Calculated properties

crystal & system & functional & remark & reacting C-H distance at the transition state [angstrom] & reacting H-Ru distance at the transition state [angstrom] & reacting C-Ru distance at the transition state [angstrom] \\
\hline
clean Ru(0001) surface & reaction Ru(EtCp)2 → C14H17Ru* + H* (by C-H scission; Ru(EtCp)2 = bis(ethylcyclopentadienyl)ruthenium) at a full inhibitor layer of (dimethylamino)trimethylsilane (bound by SiMe3(NMe2) → SiC5H14N* + ½ H2; 1.9 per nm²), surface cell area 1.57 nm² & r²SCAN+rVV10 & the inhibitors move aside, over an unknown barrier & 1.51 & 1.71 & 2.16 \\